Simulation summary

formula & theory & remark & result \\
\hline
single Al adatom on clean TiC(100) & RPBE & the same calculation in r2SCAN+rVV10 missed its lab check on barriers & activation energy for adatom hopping along the easiest direction 0.414 eV \\
a single Ag adatom on Cu(110) under 1.5% of biaxial tension & DFT (PBEsol) & not checked against measurements & activation energy for adatom hopping along the easiest direction 0.287 eV; second-lowest directional hopping barrier for surface diffusion 1.075 eV; E$_{a}$ for exchange with a surface atom 0.484 eV \\